First-principles data

Calculations on Ta2SiC [P63/mmc] with PET-OMAD-S (machine-learned potential) yield an elastic stiffness coefficient c44 of 187.2 GPa, a Poisson's ratio from the Hill-averaged bulk and shear moduli of 0.290, a polycrystalline longitudinal elastic wave velocity vl of 5.339 km s⁻¹, a vt (polycrystal) of 2.903 km s⁻¹ and a Debye temperature derived from elastic moduli of 404.4 K.